{"formula": "P1 Sb5 Sc6", "sg": "C2/m, #12", "xc": "vdW-DF-C09", "density of states within about 0.4 eV of the Fermi level [states/eV per atom]": 0.221}
{"formula": "Pt4 Sc1 Sr3", "sg": "P4/mmm, #123", "xc": "PBEsol+SOC", "remark": "doubtful", "density of states within about 0.2 eV of the Fermi level [states/eV per atom]": 0.448}
{"formula": "ordered Zn0.5Hg0.5S0.5Se0.5", "sg": "P3m1, #156", "case": "-4.5% biaxial (10-10) strain at constant perpendicular cell length", "xc": "rVV10+U", "calculated smallest direct gap [eV]": 0.345}
{"formula": "Pr1 Sb1 Sc1", "sg": "I4/mmm, #139", "xc": "GGA-PBEsol", "density [g/cm³]": 6.401, "mean distance to the nearest neighbour [Å]": 3.086, "lattice constant a [Å]": 4.401, "mean distance from the Pr site to its 5 nearest neighbours [Å]": 3.234}
{"formula": "Mg3STe2", "sg": "P3m1", "xc": "r²SCAN", "elastic Debye temperature [K]": 227.6}
{"formula": "Cl", "sg": "Cmce, #64", "xc": "GW (G0W0@HSE06)", "calculated band gap [eV]": 7.02}
{"formula": "Cs2 F12 Fe3 Sn1", "sg": "R-3m, #166", "xc": "r²SCAN", "largest spin moment on one atom [μB]": 3.710}
{"formula": "Cr10 Re1 W1", "sg": "P-1, #2", "case": "+3% biaxial strain parallel to (001)", "xc": "HSEsol", "density of states within about 0.4 eV of the Fermi level [states/eV per atom]": 0.501, "energy relative to the unstrained cell [meV/atom]": 36.90, "mean in-plane stress, positive in tension [GPa]": 16.16}
{"formula": "ordered Zr0.75Ti0.25Sb", "sg": "P-6m2, #187", "case": "P-6m2-type order, 0% pairs of dissimilar atoms", "xc": "r2SCAN+SOC", "density of states within about 0.4 eV of the Fermi level [states/eV per atom]": 0.555}
{"formula": "Au1 Ni2 Sn3", "sg": "P63/mmc, #194", "xc": "GGA-PBEsol", "energy of formation [eV/atom]": -0.29}
{"formula": "Cu4 Fe3", "sg": "R3, #146", "case": "+3% biaxial strain parallel to (10-10)", "xc": "HSE", "density of states within about 0.2 eV of the Fermi level [states/eV per atom]": 0.294, "spin polarisation near the Fermi level [%]": -27.84, "largest spin moment on one atom [μB]": 3.200}
{"formula": "Mo3 Ru1 V4", "sg": "P4/mmm, #123", "xc": "PET-OMat-S (machine-learned potential)", "elastic constant C44 [GPa]": 53.37, "Poisson's ratio (Hill average)": 0.351, "longitudinal speed of sound in a polycrystal [km/s]": 6.118, "transverse speed of sound in a polycrystal [km/s]": 2.933, "elastic Debye temperature [K]": 405.0}
{"formula": "CdCN2", "sg": "R-3m", "xc": "ωB97X", "calculated band gap [eV]": 8.30}
{"formula": "C1 V2", "sg": "P-3m1, #164", "xc": "HSE", "density of states within about 0.2 eV of the Fermi level [states/eV per atom]": 0.317}
{"formula": "ordered W0.5Mo0.5O3", "sg": "P4/nmm, #129", "xc": "r²SCAN", "energy of formation [eV/atom]": -2.19}
{"formula": "Ca2Pt2In", "sg": "C2/c", "case": "+0.5% biaxial strain in the (100) plane", "xc": "HSE", "density of states within about 0.2 eV of the Fermi level [states/eV per atom]": 0.276, "energy relative to the unstrained cell [meV/atom]": 0.397, "mean in-plane stress, positive in tension [GPa]": 0.545}